formula & symmetry & system & method & result \\
\hline
cubic Ni$_{7}$Au & Fm$\bar{3}$m & +3% shear strain between [110] and [001] & MACE-MPA-0 (machine-learned potential) & E$_{strain}$ 4.000 meV/atom; σ$_{shear}$ 3.612 GPa \\
tetragonal Y$_{2}$O$_{3}$ & P$\bar{4}$2$_{1}$c & +2.4% biaxial strain in the (110) plane, other dimensions held & PBEsol & E$_{strain}$ 9.306 meV/atom; average in-plane stress (tensile positive) 3.820 GPa \\
WMoS4 & - & sheet, +0.75% biaxial strain in its plane & LDA & E$_{strain}$ 1.634 meV/atom; mean in-plane stress (σ$_{xx}$ + σ$_{yy}$)/2 (negative in compression) 1.347 N/m \\
hexagonal YRu$_{3}$Si$_{2}$ & P6/mmm & -3% biaxial strain in the (0001) plane & PBEsol & E$_{strain}$ 21.18 meV/atom; average in-plane stress (tensile positive) -7.507 GPa \\
C14 Laves phase TiFe$_{2}$ & - & -1.5% biaxial strain in the (0001) plane & EAM (force field) & E$_{strain}$ 6.344 meV/atom; average in-plane stress (tensile positive) -5.237 GPa \\
tetragonal Ga$_{4}$N$_{2}$PAs & I$\bar{4}$2m & +2% biaxial strain in the (110) plane & PET-MAD-S 1.6 (machine-learned potential) & E$_{strain}$ 9.074 meV/atom; average in-plane stress (tensile positive) 4.355 GPa \\
LiNbO3-type LiTaO$_{3}$ & - & +1.5% uniaxial strain along [11-20], other dimensions held & r2SCAN & E$_{strain}$ 1.746 meV/atom; uniaxial tensile stress (negative in compression) 3.491 GPa \\
GeS & - & nanosheet, +1.2% uniaxial strain in its plane, at right angles to a shortest lattice vector & LDA & E$_{strain}$ 0.157 meV/atom; uniaxial membrane stress (negative in compression) 0.108 N/m \\
monoclinic Ga$_{3}$AlAs$_{4}$ & Cm & +1.5% uniaxial strain along [001] & PBEsol & E$_{strain}$ 1.408 meV/atom; uniaxial tensile stress (negative in compression) 1.342 GPa \\
tetragonal Ni$_{6}$InAs & P4/mmm & +1.2% biaxial strain in the (100) plane & MACE-MPA-0 (machine-learned potential) & E$_{strain}$ 2.175 meV/atom; average in-plane stress (tensile positive) 2.267 GPa \\
C & - & nanosheet, +1% biaxial strain in its plane & r2SCAN & E$_{strain}$ 6.648 meV/atom; mean in-plane stress (σ$_{xx}$ + σ$_{yy}$)/2 (negative in compression) 4.093 N/m \\
hexagonal MoPdGe & P$\bar{6}$2m & -1.5% biaxial strain in the (10-10) plane & PET-OMat-S (machine-learned potential) & E$_{strain}$ 5.057 meV/atom; average in-plane stress (tensile positive) -3.528 GPa \\